In2O (indium suboxide) (Pn-3m, No. 224) | DFT-PBEsol (remark: doubtful) | calculated density: 6.418 g/cm³ [observed: In2O (phase not stated): density 6.99 g/cm³]
Ge3Pb (P3m1, No. 156) | DFT-PBEsol | calculated density: 6.535 g/cm³ | ⟨dNN⟩: 2.552 angstrom | a-axis length: 4.218 angstrom | c: 14.02 angstrom | average distance from the Pb site to its 4 nearest neighbors: 2.677 angstrom
HfTiS4 (P21/m) | DFT-PBEsol | calculated density: 5.419 g/cm³ | ⟨dNN⟩: 2.465 angstrom | a-axis length: 6.758 angstrom | b lattice parameter: 3.639 angstrom | c: 9.156 angstrom | lattice parameter β (conventional cell): 105.1 degrees
AlTaO4 (aluminum tantalate) (P-1, No. 2), 53% unlike-species pairs, P-1 ordering | DFT-PBE | calculated density: 6.182 g/cm³ | ⟨dNN⟩: 1.861 angstrom | a-axis length: 6.510 angstrom | b lattice parameter: 7.466 angstrom | c: 7.565 angstrom [observed: AlTaO4 (alumotantite, Pbcn): density 7.47 g/cm³]